We ran vdW-DF-C09 on Hf5GeN8 (R-3m) (remark: doubtful: it includes the strain energy of another functional's geometry) and found that its mixing energy relative to Ge3N4 and Hf3N4 in the Fd-3m structure is 98.03 meV per atom.